Calculated properties

According to r²SCAN, CdSiP2 chalcopyrite has an electron mass (in the ab plane) of 0.30 m_e and an electron mass (along c) of 0.64 m_e.
At the r²SCAN+rVV10 level, Te2Se (P63mc) shows an electron mass (in the ab plane) of 0.12 m_e and an electron mass (along c) of 0.24 m_e.
According to r²SCAN, Sr2BiGaO6 (strontium bismuth gallium oxide) (P21/c) has an electron mass (along b) of 0.48 m_e, an electron mass (normal to the ab plane) of 0.61 m_e and an electron mass (along a) of 0.72 m_e.
According to r²SCAN, Pb2OClF (Cmme) has an electron mass (along a) of 0.35 m_e, an electron mass (along c) of 0.40 m_e and an electron mass (along b) of 0.42 m_e.
At the r²SCAN+rVV10 level, C28H22N4 (P-1) shows an electron mass (at 7° from [1−11]) of 0.87 m_e, an electron mass (at 19° from [110]) of 2.8 m_e and an electron mass (at 21° from [10−1]) of 3.5 m_e.
At the r²SCAN+rVV10 level, Ag2PdBr2Cl2 (Cmce) shows an electron mass (along a) of 1.6 m_e, an electron mass (along c) of 3.5 m_e and an electron mass (along b) of 4.0 m_e.
At the r²SCAN+U level, KNiPO4 (R-3) shows an electron mass (in the ab plane) of 35 m_e.
At the r²SCAN+rVV10 level, Li2PbSnCl6 (lithium lead tin chloride) (R3) shows an electron mass (in the ab plane) of 1.5 m_e and an electron mass (along c) of 0.97 m_e.